First-principles data

Q: What does r²SCAN give for the RhSn/O-terminated diamond(001) interface?
A: The interface energy is -1.75 J/m².

Task: estimate the r2SCAN+rVV10 result for the P4/nmm ZrSiS(001)/Immm Nb3B4(001) interface.
Answer: work of separation per unit area 2.38 J/m², minimum distance across the interface d_min 2.38 Å and contact potential difference 0.74 eV

Q: What does r2SCAN+rVV10 give for the Ga(010)/antimonene monolayer junction (remark: the sheet didn't stay whole)?
A: The rigid work of separation is 1.127 J/m², the interface distance d is 2.463 Å, the contact work function is 4.805 eV and the vacuum level shift on adding the 2D layer is -0.543 eV.

Q: What does r2SCAN with HSE06 band edges give for the Nb3Rh/ZnO(10-10) interface (remark: this method failed its lab check)?
A: The electron Schottky barrier is -0.03 eV and the hole Schottky barrier is 2.53 eV.